Computed values

Calculations on Cr(CO)6 adsorbed on Si(100)-(2×1), with one Cl on each dimer atom (coverage 0.85 per nm², intact) with ωB97M-V//r2SCAN+rVV10 (remark: not checked against measurements) yield an adsorption energy (negative if bound) of -0.35 eV.
Calculations on AlCl₃/aminated m-HfO₂(001) (3.8 μ-NH₂ and 3.8 μ-OH per nm²) (coverage 0.95 per nm², intact) with RPA@PBEsol//r2SCAN+rVV10 (remark: not checked against measurements; counts from the monomer, though the vapour can be largely dimers; the surface is metastable, as it has a lower form) yield an adsorption energy (negative if bound) of -2.31 eV.
With RPA@PBEsol//r2SCAN+rVV10, we obtain for AlMe3 adsorbed on bare Cu(111) (coverage 1.14 per nm², intact) (remark: not checked against measurements; the RPA's k-mesh may be too coarse; counts from the monomer, though the vapour can be largely dimers) an adsorption energy (negative if bound) of -0.50 eV.
With r2SCAN+rVV10, we obtain for F₂ adsorbed on Si-CH₃-terminated a-SiO₂ (4.1 Si-CH₃ nm⁻²) (coverage 0.69 per nm², intact) (remark: not checked against measurements; one small patch, and a learned potential made the glass; at best metastable, as a reacted form is lower in r2SCAN+rVV10) an adsorption energy (negative if bound) of -0.19 eV.